r2SCAN+rVV10 run on 1T-NbTe2 (P-3m1) finished: width of the photon-energy interval showing hyperbolic behaviour = 0.00 eV, chroma in the L*a*b* color space = 5, CIELAB L* = 66, CIE a* = 5, b* value = 2, minimum ħω_p over polarizations = 1.40 eV
HSE run on LiBaInAs2 (P2/m) finished: magnetization M = 0.0 μ_B/atom
r²SCAN run on BaTb2ZnO5 (Pnma) finished: E_form = -3.2 eV atom⁻¹
r²SCAN run on KCu2S2 (Pnnm) finished: atomic volume = 24 Å³/atom
r²SCAN run on Ac2Hg2InGa5 (P-4m2) finished: calculated density = 9.34 g cm⁻³, E_coh = 2.97 eV atom⁻¹, DOS at the Fermi level = 0.151 per eV per atom
r2SCAN+rVV10 run on Ag3TaTe4 (P-43m) (remark: without LO-TO splitting) finished: highest optical phonon frequency at Γ = 199 cm-1
r²SCAN run on perovskite lanthanum yttriate finished: magnetization M = 0.0 μ_B/atom
r²SCAN run on TaBeB (Imma) finished: E_form = -0.6 eV atom⁻¹
G0W0 with spin-orbit coupling run on SnICl (P2_1/c) finished: calculated electronic band gap = 3.8 eV
a calculation of effective masses (r2SCAN on HSE06's structure, without spin-orbit coupling) run on Li3CuS2 (Ibam) finished: averaged hole mass from the r2SCAN meta-GGA = 1.04 m0, m*_DOS,e = 0.54 m0, minimum directional electron effective mass = 0.37 m0, largest principal value of the conduction-band effective mass tensor = 0.41 m0, energy separation to the next conduction band at the CBM = 0.92 eV, m*_DOS,h = 1.13 m0
r²SCAN run on silver monofluoride (AgF) (Cmcm) finished: calculated density = 7.50 g cm⁻³, E_coh = 3.02 eV atom⁻¹; vs experimental value: AgF (Fm-3m): density = 7.076 g/cm³ (293 K), cohesive energy = 571 kJ/mol, or 2.96 eV per atom (heats of formation)
an optimally tuned hybrid with spin-orbit coupling run on lithium metaantimonate (LiSbO3) (R3c) finished: calculated electronic band gap = 4.6 eV
r²SCAN run on LiPdH2 (I41/amd) finished: E_form = -0.4 eV atom⁻¹
r2SCAN+rVV10 run on Cs2NaAl3F12 (R-3m) finished: static relative permittivity = 7
r2SCAN with independent particles and HSE06's gap, where absorption reaches 1 per μm run on Ba2MgMoN4 (P2_1) (remark: by direct transitions alone, 0.07 eV above the indirect gap) finished: threshold energy hν for an absorption coefficient of 1 per micron = 3.70 eV
r²SCAN run on PtSn2 (Pnnm) finished: E_form = -0.4 eV atom⁻¹